First-principles data

r2SCAN+SOC predicts that Ta2Nb3 in I4/mmm has a formation energy per atom of 0.00 eV per atom.
DFT (LDA) predicts that Pr2S2Te in I4/mmm, tetragonal has a total magnetic moment per atom of 0.80 Bohr magnetons per atom.
GW (G0W0 from PBE) predicts that CaZn2O3 in P3m1 has a calculated lowest direct bandgap of 2.354 eV.
hybrid DFT (HSE06) predicts that Ga2SeSTe in Cc, monoclinic (shear strain of +4.5% between the [010] and [001] directions) has a photon energy at which the absorption coefficient reaches 10 μm⁻¹ of 3.215 eV, an optical reflectivity at a wavelength of 589 nm of 20.95 %, a refractive index at a wavelength of 589 nm of 2.688, an Im(ñ) at 589 nm of 0.000, a refractive index at a wavelength of 193 nm of 2.364 and an Im(ñ) at 193 nm of 2.085.
PBEsol+D3(BJ) gives ordered Sn0.5Si0.5O2 in R3m, rhombohedral a conduction-band effective mass of 0.65 m0.
DFT-PBEsol predicts that Mn3Fe2Ni2 in Imm2, orthorhombic (remark: doubtful) has an atomic volume of 10.6 Å^3/atom.
WC predicts that Ti2Al in Cmcm, orthorhombic has a formation energy per atom of -0.31 eV per atom.
PET-OMat-S+D3(BJ) (machine-learned potential) gives Ga3Se2S in P3m1, trigonal a shear modulus (VRH average) of 20.36 GPa, a Hill-averaged Young's modulus of 50.52 GPa, an elastic stiffness coefficient c11 of 101.4 GPa, an elastic stiffness coefficient c12 of 25.55 GPa, an elastic stiffness coefficient c13 of 9.81 GPa and an elastic stiffness coefficient c33 of 37.69 GPa.